Computed values

Ru(0001) with a quarter monolayer of atomic oxygen adsorbed at hcp hollows in a (2×2) arrangement, adsorbed atomic H, 0.99 nm⁻² coverage | r²SCAN on r²SCAN+rVV10 geometries | work function with the adsorbate: 5.24 eV